| formula | functional | remark | work function of the parted electrode [eV] | unrelaxed work of separation [J/m²] |
|---|---|---|---|---|
| HfO2 covered by crystalline AlTa, interfacial oxygen 2 nm⁻² | r2SCAN | a learned potential made the glass | 4.365 | 2.928 |